Computed values

Crystal; Space group; Theory; Remark; Net moment [μB/atom]
Zr2TaNb6Pb; P4/mmm; r²SCAN; -; 0.00
ZnCoS2; P-4m2; r2SCAN+rVV10; -; 0.00
K4MgP14; C2/c; r²SCAN; -; 0.00
RaAs2O6; C2; r2SCAN+rVV10; -; 0.00
SrAg2TiS4; I-42m; r²SCAN; -; 0.00
Ni5Cu2Be5Zn2; P4/mmm; r²SCAN; -; 0.00
Cs2CdGeTe4; C2/c; r2SCAN+rVV10; -; 0.00
ZrW2N4; Pbcn; r²SCAN; -; 0.00
ordered Ga0.8Al0.2; R-3; r²SCAN; -; 0.00
antifluorite diiridium phosphide; -; GGA-PBEsol; -; 0.00
tetraindium triselenide (In4Se3); Pnma; r²SCAN; -; 0.00
2H-barium nickelate; P6_3/mmc; HSE; -; 0.00
Bi25FeO39; P1; r2SCAN+U; the magnetic order is undecided; 0.08
MnPtO4; Pnc2; r2SCAN+U; -; 0.00
GeSeS; P-3m1; r²SCAN; -; 0.00
V7O12; R-3; r²SCAN; -; 0.58
RbInI2; Pnma; r2SCAN+rVV10; -; 0.00
CdIn3AsSe4; P1; r2SCAN+rVV10; -; 0.00
zirconium diiodide (ZrI2); P6_3/mmc; HSE06+D3; -; 0.00
NaBiTeSe; F-43m; r2SCAN+rVV10; -; 0.00
YNiAl5; P4/mmm; r²SCAN; -; 0.00
SiO2; P6/mcc; r²SCAN; -; 0.00
BaInO; Pbcm; r²SCAN; -; 0.00
Li2NiSnO4; P2/m; r2SCAN+U; -; 0.00
Y3S3Cl; Pm-3m; r²SCAN; -; 0.00
ordered Hg0.375Cd0.375Zn0.25S; R3m; r2SCAN+rVV10; -; 0.00
AgCdZn2; Cmcm; r²SCAN; -; 0.00
Cd2InSbTe2; Pmn2_1; r2SCAN+rVV10; -; 0.00
CsFe4Te4; Pmmm; r²SCAN; -; 0.00
CaThTa2O8; C2; r²SCAN; -; 0.00
Cs3Rb5(SH)4I4; P4; r2SCAN+rVV10; -; 0.00
ordered Cd0.8Zn0.2Se; R3m; r2SCAN+rVV10; -; 0.00